Computed values

compound  symmetry  system  theory  cell volume per atom [A^3/atom]
CsCl-type RuSi  -  (110)-plane biaxial strain: +3%  PW91  13
Zn<sub>2</sub>ScAl<sub>3</sub>O<sub>8</sub>  R-3m  -  WC  10
WSbBr  P-6m2  -  PBE+D3(BJ)  21
Sr2ZrSnO6  Pmna  -  vdW-DF2  15